According to DFT-HSE06, In on Hf's site next to Sc on Hf's site in monoclinic HfO2 (P21/c) (remark: shallow levels aren't counted) has a most negative thermodynamically stable charge state of -2 e.
According to DFT-HSE06, the Cl_O–Hf_Zr complex in monoclinic O2Zr (remark: shallow levels aren't counted) has a most negative thermodynamically stable charge state of -1 e.
At the DFT-HSE06 level, the Ga_Si–Hf_Si complex in low quartz (O2Si) (remark: Ga_Si–Hf_Si(-1) is lower with its parts further apart; shallow levels aren't counted) shows a most negative thermodynamically stable charge state of -1 e.
According to DFT-HSE06, the La_Zr–Mg_Hf complex in ordered Hf0.5Zr0.5O2 (Pc) (chemically ordered alloy) (remark: shallow levels aren't counted) has a most negative thermodynamically stable charge state of -3 e.